DFT results

compound & system & theory & remark & result \\
\hline
Ge(100)-p(2×2) (clean, buckled dimers) & Sn atom (in C6H18N3Sn; bonded to 3 N) of reacted Sn(NMe2)4 (split into C6H18N3Sn (on Ge) and C2H6N (on Ge)), surface coverage 0.78 nm⁻² & PBEsol ΔSCF on r2SCAN+rVV10 geometries & not checked against measurements; other products may be lower & ΔE$_B$(Sn 3d5/2) relative to Sn bonded to 4 N in gas-phase TDMASn -0.65 eV \\
hydroxylated rutile SnO2(110), with 4.7 terminal OH and 4.7 bridging OH per nm² & surface Sn atom (bonded to 5 O, and to O of the adsorbate; 1.9 Å below the adsorbate-free surface's top heavy atom) beside the adsorbed product of the step OH* + HCOOH → O2CH* + H2O, coverage 0.78 per nm² & r2SCAN ΔSCF on r2SCAN+rVV10 geometries & its lab check passed, but had no case like this; the product may have lower forms & Sn 3d5/2 CLS relative to the substrate component 0.28 eV; initial-state contribution to the substrate-referenced tin 3d5/2 binding-energy shift 0.14 eV; Sn 3d5/2 core-level shift from the substrate line (final-state part only) 0.14 eV \\
amorphous SiO2 with 4.1 OH per nm² & Sn atom (in Br2Sn; bonded to 2 Br, and to 2 O of the surface) of the adsorbed product of the step O-H* + O-SnBr3* → (O)2SnBr2* + HBr (earlier: SnBr4 binds at O-H and loses Br as HBr), coverage 0.69 per nm² & r2SCAN ΔSCF on r2SCAN+rVV10 geometries & not checked against measurements; one small patch, and a learned potential made the glass; the surface is metastable, as it has a lower form; the product may have lower forms & shift in Sn 3d5/2 core ionisation energy relative to tin attached to 4 Br in SnBr$_4$ gas -0.22 eV; Sn 3d5/2 binding-energy shift excluding final-state relaxation, relative to Sn coordinated to 4 Br in gaseous SnBr$_4$ 0.09 eV; final-state effect on the Sn 3d5/2 core-electron binding energy shift from Sn bonded to 4 Br in gaseous SnBr$_4$ -0.31 eV \\